{"compound": "Al6Se5S", "space_group": "P3m1", "system": "+3% biaxial strain in the (0001) plane, other dimensions held", "method": "GLLB-SC", "directional harmonic mean hole mass ⟨1/m_h*⟩⁻¹ [m_0]": 0.767}
{"compound": "Cd4GeSiO8", "space_group": "P2/m", "method": "GGA-PBEsol", "directional harmonic mean hole mass ⟨1/m_h*⟩⁻¹ [m_0]": 2.196}